DFT results

* orthorhombic Er2NiSn6 (Amm2, #38): r²SCAN V/N 24.3 A^3/atom
* orthorhombic PbBiO2Br (lead bismuth oxybromide) (Cmcm, #63): HSE06+D3 net magnetization 0.00 μB/atom
* magnesium-doped InP with a dopant concentration of 10^17.05 cm⁻³, annealed at 600 °C after growth at 800 °C, an anion share of 0.7 and a hydrogen partial pressure of 10^−4 bar: HSE (33% exact exchange) defect energies in mass action log₁₀ of the valence-band hole concentration in cm⁻³ 17.03, base-10 logarithm of the compensating charge per cubic centimeter 14.27
* hexagonal Pr3FeAl3Si2 (P-62m, #189): r²SCAN (remark: 4f levels left out) theoretical band-gap energy 0.00 eV
* CsPb4LaF12 (C2), element: F, temperature: 800, vacancies: 0: PET-MAD corrected by r2SCAN, by classical dynamics log₁₀ F tracer diffusivity (or upper bound) in the defect-free crystal at 800 K from MD with a DFT-corrected potential -4.95 cm²/s, log F-ion conductivity (or upper bound) of the defect-free crystal at 800 K 0.07 log₁₀ of S/cm, activation energy for F diffusion in the perfect crystal from MD with a DFT-corrected potential 0.28 eV
* wadeite-type potassium tetrasilicate, neutral silicon vacancy defect (Vac_Si): r²SCAN vacancy-induced Δμ_tot 0.00 μB
* orthorhombic TbAcNi2Si4 (Amm2, #38): r²SCAN V/N 17.8 A^3/atom
* SiO2: α-quartz with 2 F and 2 H added, and 1 O removed, in charge state +2, structure 11c515: r²SCAN E_rel (start = 0) -1.29 eV